{"compound": "HfTi2N", "space_group": "Cmmm", "method": "DFT-r2SCAN", "ħω_p (r²SCAN) [eV]": 3.59, "ρ(300 K) for 8 nm × 8 nm wire from r2SCAN [μΩ cm]": 34.4, "phonon contribution to the resistivity at 77 K (Ziman formula, r2SCAN meta-GGA) [μΩ cm]": 2.34, "electron transport lifetime τtr at 300 K (Drude model, r2SCAN) [fs]": 17.9, "r2SCAN phonon-limited TCR at 300 K [% per K]": 0.419, "resistivity anisotropy ρ_max/ρ_min (r2SCAN)": 1.67}
{"compound": "Hf5ZrN5", "space_group": "C2/m", "method": "DFT-r2SCAN", "ħω_p (r²SCAN) [eV]": 4.11, "ρ(300 K) for 8 nm × 8 nm wire from r2SCAN [μΩ cm]": 56.8, "phonon contribution to the resistivity at 77 K (Ziman formula, r2SCAN meta-GGA) [μΩ cm]": 4.35, "Drude transport lifetime τtr at T = 300 K [fs]": 7.74, "r2SCAN phonon-limited TCR at 300 K [% per K]": 0.423, "resistivity anisotropy ρ_max/ρ_min (r2SCAN)": 1.44}
{"compound": "zeta-phase Ta4C3", "method": "DFT-r2SCAN", "ħω_p (r²SCAN) [eV]": 3.99, "ρ(300 K) for 8 nm × 8 nm wire from r2SCAN [μΩ cm]": 38.4, "phonon contribution to the resistivity at 77 K (Ziman formula, r2SCAN meta-GGA) [μΩ cm]": 2.88, "electron transport lifetime τtr at 300 K (Drude model, r2SCAN) [fs]": 13.7, "r2SCAN phonon-limited TCR at 300 K [% per K]": 0.416, "resistivity anisotropy ρ_max/ρ_min (r2SCAN)": 1.73}
{"compound": "Th2AsTe", "space_group": "R-3m", "system": "spin-orbit: if heavy", "method": "the bands' velocities (r2SCAN, with PBEsol's spin-orbit correction)", "ħω_p (r²SCAN) [eV]": 4.12}
{"compound": "Zr2CN", "space_group": "R-3m", "method": "DFT-r2SCAN", "ħω_p (r²SCAN) [eV]": 6.55, "ρ(300 K) for 8 nm × 8 nm wire from r2SCAN [μΩ cm]": 26.9, "phonon contribution to the resistivity at 77 K (Ziman formula, r2SCAN meta-GGA) [μΩ cm]": 0.80, "electron transport lifetime τtr at 300 K (Drude model, r2SCAN) [fs]": 8.9, "r2SCAN phonon-limited TCR at 300 K [% per K]": 0.475, "electrical resistivity anisotropy ratio (max/min)": 1.04}
{"compound": "Ag3ZnIn", "space_group": "P-1", "method": "DFT-r2SCAN", "ħω_p (r²SCAN) [eV]": 6.78, "ρ(300 K) for 8 nm × 8 nm wire from r2SCAN [μΩ cm]": 22.3, "ρph(77 K) from Ziman's resistivity formula [μΩ cm]": 1.97, "electron transport lifetime τtr at 300 K (Drude model, r2SCAN) [fs]": 11.8, "r2SCAN phonon-limited TCR at 300 K [% per K]": 0.342, "resistivity anisotropy ρ_max/ρ_min (r2SCAN)": 1.66}
{"compound": "Li4Sn3", "space_group": "Immm", "method": "DFT-r2SCAN", "ħω_p (r²SCAN) [eV]": 6.09, "ρ(300 K) for 8 nm × 8 nm wire from r2SCAN [μΩ cm]": 14.7, "ρph(77 K) from Ziman's resistivity formula [μΩ cm]": 2.88, "electron transport lifetime τtr at 300 K (Drude model, r2SCAN) [fs]": 8.3, "r2SCAN phonon-limited TCR at 300 K [% per K]": 0.358, "resistivity anisotropy ρ_max/ρ_min (r2SCAN)": 4.83}
{"compound": "Ba3Pt7B2", "space_group": "R-3m", "method": "DFT-r2SCAN", "ħω_p (r²SCAN) [eV]": 2.99, "ρ(300 K) for 8 nm × 8 nm wire from r2SCAN [μΩ cm]": 30.5, "phonon contribution to the resistivity at 77 K (Ziman formula, r2SCAN meta-GGA) [μΩ cm]": 5.09, "Drude transport lifetime τtr at T = 300 K [fs]": 19.8, "r2SCAN phonon-limited TCR at 300 K [% per K]": 0.373, "resistivity anisotropy ρ_max/ρ_min (r2SCAN)": 2.70}
{"compound": "anti-rutile Ti2N", "method": "DFT-r2SCAN", "ħω_p (r²SCAN) [eV]": 3.95, "ρ(300 K) for 8 nm × 8 nm wire from r2SCAN [μΩ cm]": 18.5, "phonon contribution to the resistivity at 77 K (Ziman formula, r2SCAN meta-GGA) [μΩ cm]": 1.46, "electron transport lifetime τtr at 300 K (Drude model, r2SCAN) [fs]": 13.7, "r2SCAN phonon-limited TCR at 300 K [% per K]": 0.451, "electrical resistivity anisotropy ratio (max/min)": 2.91}
{"compound": "KNa2", "space_group": "P-3m1", "method": "DFT-r2SCAN", "ħω_p (r²SCAN) [eV]": 4.57, "ρph(77 K) from Ziman's resistivity formula [μΩ cm]": 2.50, "electron transport lifetime τtr at 300 K (Drude model, r2SCAN) [fs]": 21.1, "r2SCAN phonon-limited TCR at 300 K [% per K]": 0.340, "resistivity anisotropy ρ_max/ρ_min (r2SCAN)": 1.10, "electrical resistivity due to phonon scattering at 300 K in the direction of highest conductivity, calculated with r²SCAN [μΩ cm]": 10.41}
{"compound": "NaAuGe", "space_group": "Imm2", "method": "the bands' velocities (r2SCAN, with PBEsol's spin-orbit correction)", "ħω_p (r²SCAN) [eV]": 4.62}
{"compound": "RuAuBe2", "space_group": "Fm-3m", "method": "the bands' velocities (r2SCAN, with PBEsol's spin-orbit correction)", "ħω_p (r²SCAN) [eV]": 6.43}
{"compound": "BaPd2Sn", "space_group": "Pmmn", "method": "the bands' velocities (r2SCAN, with PBEsol's spin-orbit correction)", "ħω_p (r²SCAN) [eV]": 3.95}
{"compound": "Sc4TaN5", "space_group": "Immm", "method": "DFT-r2SCAN", "ħω_p (r²SCAN) [eV]": 4.59, "ρ(300 K) for 8 nm × 8 nm wire from r2SCAN [μΩ cm]": 37.3, "phonon contribution to the resistivity at 77 K (Ziman formula, r2SCAN meta-GGA) [μΩ cm]": 7.51, "electron transport lifetime τtr at 300 K (Drude model, r2SCAN) [fs]": 5.0, "r2SCAN phonon-limited TCR at 300 K [% per K]": 0.391, "resistivity anisotropy ρ_max/ρ_min (r2SCAN)": 3.70}
{"compound": "LuCuAs2", "space_group": "P4/nmm", "method": "DFT-r2SCAN", "ħω_p (r²SCAN) [eV]": 5.44, "ρ(300 K) for 8 nm × 8 nm wire from r2SCAN [μΩ cm]": 34.2, "phonon contribution to the resistivity at 77 K (Ziman formula, r2SCAN meta-GGA) [μΩ cm]": 4.12, "electron transport lifetime τtr at 300 K (Drude model, r2SCAN) [fs]": 7.3, "relative temperature coefficient of the electron-phonon resistivity, d(ln ρ)/dT, at 300 K [% per K]": 0.351, "resistivity anisotropy ρ_max/ρ_min (r2SCAN)": 12.63}
{"compound": "Pa3Al", "space_group": "I4/mmm", "method": "the bands' velocities (r2SCAN, with PBEsol's spin-orbit correction)", "ħω_p (r²SCAN) [eV]": 4.09}
{"compound": "HfZr2Si2", "space_group": "P4/mbm", "method": "the bands' velocities (r2SCAN, with PBEsol's spin-orbit correction)", "ħω_p (r²SCAN) [eV]": 3.31}
{"compound": "Ti2SnC MAX phase", "space_group": "P63/mmc", "system": "spin-orbit: if heavy", "method": "the bands' velocities (r2SCAN, with PBEsol's spin-orbit correction)", "ħω_p (r²SCAN) [eV]": 4.59}